Computed values

DFT (LDA) predicts that AlInGa2S4Se2 (P1) (remark: doubtful: it includes the strain energy of another functional's geometry) has a ΔE_mix vs. Cm InGaS2Se and Cm AlGaS2Se of -2.017 meV/atom.